DFT (PBEsol) gives Ni<sub>3</sub>Pt<sub>5</sub>GeSi<sub>7</sub> (Pm) (remark: doubtful: it includes the strain energy of another functional's geometry) a ΔE<sub>mix</sub> vs. Pm Ni<sub>8</sub>GeSi<sub>7</sub> and Pm Pt<sub>8</sub>GeSi<sub>7</sub> of 1.411 meV/atom.